r²SCAN+rVV10 run on InYPbBr6 (P-31c, trigonal) finished: electron effective mass mn* (density of states) = 4.6 m_e, effective DOS Nc (T = 300 K) = 2.5e+20 per cm³, energy separation between the two lowest conduction bands = 0.00 eV, valence-band hole effective mass = 1.5 m_e, density-of-states mass md* for holes = 1.6 m_e, effective density of states in the valence band at 300 K = 5.3e+19 per cm³
r2SCAN run on GaCu2NdSr2O7 (Ima2, orthorhombic) finished: electron effective mass mn* (density of states) = 2.0 m_e, effective DOS Nc (T = 300 K) = 6.8e+19 per cm³, separation between the lowest conduction band and the next one of the same spin = 0.00 eV, valence-band hole effective mass = 0.61 m_e, density-of-states mass md* for holes = 2.2 m_e, effective density of states in the valence band at 300 K = 8.3e+19 per cm³
r2SCAN run on barium hexafluorotitanate (R-3m, rhombohedral) finished: electron effective mass mn* (density of states) = 14 m_e, effective DOS Nc (T = 300 K) = 1.4e+21 per cm³, energy separation between the two lowest conduction bands = 0.00 eV, valence-band hole effective mass = 3.3 m_e, density-of-states mass md* for holes = 3.9 m_e, effective density of states in the valence band at 300 K = 2e+20 per cm³
r2SCAN run on CsNa2BO3 (Pmmn) finished: electron effective mass mn* (density of states) = 0.44 m_e, effective DOS Nc (T = 300 K) = 7.3e+18 per cm³, energy separation between the two lowest conduction bands = 1.32 eV, valence-band hole effective mass = 3.5 m_e, density-of-states mass md* for holes = 5.7 m_e, effective density of states in the valence band at 300 K = 3.4e+20 per cm³